- Ga₅Rh₆Ta [Cmmm, #65]: DFT-r2SCAN volume per atom 14.0 Å³/atom
- AlGaTi₂ [P4/mmm, #123]: DFT-r2SCAN volume per atom 15.7 Å³/atom
- C₁₃H₁₀IN₃O₇ [P1̄, #2]: r²SCAN+rVV10 volume per atom 10.8 Å³/atom
- CoKRbO₃ [P2₁/m, #11]: r²SCAN+U volume per atom 15.8 Å³/atom
- BiAg₂F₆ [C2/m, #12]: DFT-r2SCAN volume per atom 16.6 Å³/atom
- HfNa₂GeSe₄ [P2/m, #10]: DFT-r2SCAN volume per atom 23.4 Å³/atom
- Al₄Pt₂Sc [Pnma, #62]: DFT-r2SCAN volume per atom 16.6 Å³/atom
- Sc₂O₂Te [P6₃/mmc, #194]: DFT-r2SCAN volume per atom 15.9 Å³/atom
- MnBiO₃ [P2₁/c, #14]: r²SCAN+U volume per atom 12.3 Å³/atom
- AuAg₃I₈ [C2/m, #12]: r²SCAN+rVV10 volume per atom 34.1 Å³/atom
- RaNa₂Cl₄ [Cmcm, #63]: r²SCAN+rVV10 volume per atom 26.4 Å³/atom
- SnHfRa₂O₆ [Fm3̄m, #225]: DFT-r2SCAN volume per atom 14.8 Å³/atom
- La2ScTiS6 [P21/c]: DFT-r2SCAN volume per atom 22.2 Å³/atom
- SnRu₄Sc₃ [R3̄m, #166]: DFT-r2SCAN volume per atom 16.3 Å³/atom
- Au₂Rb₅I [I4/mcm, #140]: DFT-r2SCAN volume per atom 45.5 Å³/atom
- Tl₄PoSe₄ [C2/m, #12]: r²SCAN+rVV10 volume per atom 29.7 Å³/atom
- AlNiAu₂ [P4mm, #99]: DFT-r2SCAN volume per atom 14.7 Å³/atom
- CuInTeO6 [P42nm]: DFT-r2SCAN volume per atom 11.3 Å³/atom
- AmS₂ [P2₁/c, #14]: DFT-r2SCAN volume per atom 21.3 Å³/atom
- ZnIrRh₆ [P4/mmm, #123]: DFT-r2SCAN volume per atom 13.8 Å³/atom
- C₁₈H₁₀F₂N₂O [P1̄, #2]: r²SCAN+rVV10 volume per atom 10.0 Å³/atom
- AgHfMgSc [P4mm, #99]: DFT-r2SCAN volume per atom 20.8 Å³/atom
- TlUSe3 [C2/m]: r²SCAN+rVV10 volume per atom 31.0 Å³/atom
- LaMgAuAl2 [Imm2]: DFT-r2SCAN volume per atom 22.1 Å³/atom
- Ga₂ZnTeSe₃ [P1, #1]: r²SCAN+rVV10 volume per atom 25.3 Å³/atom
- W₂NbB₄ [Immm, #71]: DFT-r2SCAN volume per atom 9.8 Å³/atom
- Hf3CoIrCuAl3 [P-6]: DFT-r2SCAN volume per atom 16.1 Å³/atom
- CuP2Se6 [C2/c]: r²SCAN+rVV10 volume per atom 24.0 Å³/atom
- IrRu₂La₆ [C2/m, #12]: DFT-r2SCAN volume per atom 28.6 Å³/atom
- K₂Hg₂SO₃Cl₄ [P2₁/m, #11]: DFT-r2SCAN volume per atom 23.1 Å³/atom
- Y₈As₄PSe₃ [R3̄m, #166]: DFT-r2SCAN volume per atom 24.2 Å³/atom
- NiScPa2S5 [Cmc21]: DFT-r2SCAN volume per atom 18.7 Å³/atom